Calculated properties

## Ta3Mo [Fm-3m, #225]
DFT (PBEsol) results
ρ: 15.62 g/cm^3
mean nearest-neighbor separation: 2.804 Å
cell parameter a: 6.476 Å
average distance d_avg from Mo to the 8 nearest atoms: 2.804 Å
average distance d_avg from Ta to the 8 nearest atoms: 2.804 Å

## ordered Mg0.5Zn0.5Se [P3m1, #156]
DFT (PBEsol) results
ρ: 4.234 g/cm^3
mean nearest-neighbor separation: 2.476 Å
cell parameter a: 4.087 Å
c-axis length: 6.713 Å
mean bond length between the Se site and its 4 nearest neighbours: 2.508 Å

## B2 RhAl [Pm-3m, #221]
DFT (PBEsol) results
ρ: 8.214 g/cm^3
mean nearest-neighbor separation: 2.574 Å
cell parameter a: 2.972 Å
mean bond length between the Rh site and its 8 nearest neighbours: 2.574 Å
expt.: density = 8.1 g/cm³ (X-ray), a = 2.986 Å (CsCl type)

## Y2LuB6 [R-3m]
DFT (PBEsol) results
ρ: 6.682 g/cm^3
mean nearest-neighbor separation: 2.125 Å
cell parameter a: 5.640 Å
c-axis length: 11.30 Å
average distance d_avg from Y to the 12 nearest atoms: 2.664 Å
average distance d_avg from Lu to the 12 nearest atoms: 2.657 Å

## RuPtAgTa [F-43m, #216]
DFT (PBEsol) results
ρ: 15.69 g/cm^3
mean nearest-neighbor separation: 2.719 Å
cell parameter a: 6.279 Å
mean bond length between the Ta site and its 8 nearest neighbours: 2.719 Å

## RbLiSe [P4/nmm]
DFT (PBEsol) results
ρ: 3.679 g/cm^3
mean nearest-neighbor separation: 2.899 Å
cell parameter a: 4.562 Å
c-axis length: 7.435 Å
mean bond length between the Se site and its 4 nearest neighbours: 2.650 Å

## sudburyite (PdSb)
DFT (PBEsol) results
ρ: 9.398 g/cm^3
mean nearest-neighbor separation: 2.740 Å
cell parameter a: 4.087 Å
c-axis length: 5.573 Å
mean bond length between the Pd site and its 8 nearest neighbours: 2.752 Å
expt.: density = 9.37 g/cm³ (sudburyite), a = 4.078, c = 5.592 Å (B8_1 (NiAs type))

## B3 ZnO
DFT (PBEsol) results
ρ: 5.705 g/cm^3
mean nearest-neighbor separation: 1.974 Å
cell parameter a: 4.559 Å
shortest distance between zinc and a neighbouring atom: 1.974 Å
expt.: a = 4.47 Å (zinc-blende); ZnO (zincite, P63mc): density = 5.606 g/cm³

## HgCd2S3 [P3m1, #156]
DFT (PBEsol) results
ρ: 5.763 g/cm^3
mean nearest-neighbor separation: 2.531 Å
cell parameter a: 4.141 Å
c-axis length: 10.12 Å
mean bond length between the Cd site and its 4 nearest neighbours: 2.529 Å

## TiNbC [R3m, #160]
r2SCAN meta-GGA results
ρ: 6.186 g/cm^3
mean nearest-neighbor separation: 2.133 Å
cell parameter a: 3.114 Å
c-axis length: 14.65 Å
mean bond length between the Nb site and its 3 nearest neighbours: 2.183 Å

## LaCu2Si2 [I4/mmm]
DFT (PBEsol) results
ρ: 6.444 g/cm^3
mean nearest-neighbor separation: 2.553 Å
cell parameter a: 4.112 Å
c-axis length: 9.819 Å
mean bond length between the La site and its 16 nearest neighbours: 3.176 Å
expt.: a = 4.152, c = 9.932 Å (ThCr2Si2 type, powder, 300 K, X-ray diffraction)

## LuScP2O8 [I-4m2, #119]
DFT (PBEsol) results
ρ: 5.168 g/cm^3
mean nearest-neighbor separation: 1.657 Å
cell parameter a: 6.702 Å
c-axis length: 5.864 Å
average distance d_avg from Lu to the 8 nearest atoms: 2.268 Å
average distance d_avg from Sc to the 8 nearest atoms: 2.232 Å